Simulation summary

Compound; Case; Theory; Remark; Thermodynamic charge-state transition energy (+1/-1) measured from the valence band top of amorphous HfO2 [eV]
Al_Hf point defect close to the interface of amorphous HfO2 on amorphous Al2O3; 2.2 Å deep in the a-HfO2 layer measured from interface 2, bonded to 6 O; TASK; "one site in one model; involves a charge at which the stack's own anions bond to each other; not converged with the cell's size; the same calculation in HSE06 missed its lab check"; 0.55